First-principles data

Compound	Case	Theory	Remark	Result
gas-phase reaction BMe2(NH2) → BMe2 + NH2	-	PBE0-D3(BJ)	-	B-N distance to the leaving ligand in the reactant 1.399 Å; total Wiberg-Mayer bond order to the leaving ligand 1.38; relaxed force constant of the bond that breaks 637 N/m; Bader charge on the leaving ligand in the reactant -0.73 e; electronic dissociation energy to unrelaxed fragments 593 kJ/mol
clean Mo(110)	intact adsorbed MoCl5, coverage 0.89 × 10¹⁴ cm⁻²	r2SCAN on r2SCAN+rVV10 geometries	may be in another magnetic state; at best metastable, as a reacted form is lower	work function with the adsorbate 5.51 eV